Formula & Symmetry & Functional & Result \\
\hline
tetragonal Ba$_4$GeP$_4$ & #137 & r²SCAN+rVV10 & average Ba Bader charge 1.34 e; average Ge Bader charge 0.50 e; average P Bader charge -1.46 e \\
triclinic Pr$_{10}$C$_4$Br$_{15}$ & #2 & r²SCAN+rVV10 & n(Pr 5d) per atom summed over filled states 1.9; Pr 5d-band center vs. E$_F$ (occupied states) -3.80 eV; n(C 2p) per atom summed over filled states 3.1; C 2p-band center vs. E$_F$ (occupied states) -4.36 eV; n(Br 4p) per atom summed over filled states 5.3; Br 4p-band center vs. E$_F$ (occupied states) -5.16 eV \\
hexagonal TaV$_2$InC$_2$ & #194 & r2SCAN & average atomic basin volume of tantalum from Bader analysis 10.7 Å³; average atomic basin volume of vanadium from Bader analysis 10.3 Å³; average atomic basin volume of indium from Bader analysis 22.3 Å³; average atomic basin volume of carbon from Bader analysis 11.4 Å³ \\
cubic Ti$_3$Ag & #223 & r2SCAN & reflectance at 450 nm 49 %; reflectance at 550 nm 61 %; reflectance at 633 nm 69 %; reflectance at 650 nm 69 % \\
orthorhombic La$_3$Zn$_2$Si$_3$ & #63 & r2SCAN & average atomic basin volume of lanthanum from Bader analysis 24.1 Å³; average atomic basin volume of zinc from Bader analysis 19.1 Å³; average atomic basin volume of silicon from Bader analysis 25.5 Å³ \\
monoclinic La$_2$MoO$_6$ & #15 & r2SCAN & principal component of the electric field gradient at the molybdenum site -8.42 ×10²¹ V/m²; Mo quadrupolar asymmetry parameter η$_Q$ 0.76; magnitude of the Mo quadrupole coupling constant 4.48 MHz; highest Mo NQR frequency 1.23 MHz \\
Ba4Au3Bi & I4/mmm & r2SCAN & perceptual lightness L* 75; a* value -8; CIELAB yellow-blue coordinate b* 16; chroma C* 18 \\
rhombohedral Ba$_6$IrPdAu$_2$ & #146 & r2SCAN & average volume per atom 41.1 Å³/atom \\
cubic Ir$_2$ZnIn & #225 & r2SCAN & real part of the dielectric constant at a wavelength of 633 nm 1.1; imaginary part of the dielectric function at 633 nm 15 \\
orthorhombic La$_2$FeRu$_2$ & #71 & r2SCAN & average atomic basin volume of lanthanum from Bader analysis 21.8 Å³; average atomic basin volume of iron from Bader analysis 16.2 Å³; average atomic basin volume of ruthenium from Bader analysis 23.0 Å³ \\
monoclinic La$_6$Ge$_2$AsTe$_3$ & #12 & r²SCAN+rVV10 & principal component of the electric field gradient at the germanium site 1.19 ×10²¹ V/m²; Ge quadrupolar asymmetry parameter η$_Q$ 0.18; magnitude of the Ge quadrupole coupling constant 5.64 MHz; highest Ge NQR frequency 0.938 MHz; principal component of the electric field gradient at the arsenic site 1.35 ×10²¹ V/m²; As quadrupolar asymmetry parameter η$_Q$ 0.68 \\
orthorhombic Y$_2$RuAuAl$_4$ & #38 & r2SCAN & interband ε$_2$ at 3 eV 14; interband ε$_2$ at 5 eV 8.0 \\
Ca2Rh4ZnGe3 & P-4m2 & r2SCAN & formation energy from the elements -0.77 eV/atom \\
AgCrHfS4 & Imma & r2SCAN & n(Ag 4d) per atom summed over filled states 9.8; occupied Ag 4d band centre relative to the VBM -3.33 eV; n(Cr 3d) per atom summed over filled states 4.7; occupied Cr 3d band centre relative to the VBM -2.30 eV; n(Hf 5d) per atom summed over filled states 2.5; n(S 3p) per atom summed over filled states 4.7 \\
hexagonal SrGa$_3$ & #194 & r2SCAN & interband ε$_2$ at 3 eV 14; interband ε$_2$ at 5 eV 7.0 \\
hexagonal Hf$_3$RhPd$_2$Ga$_3$ & #174 & r2SCAN & average volume per atom 16.9 Å³/atom \\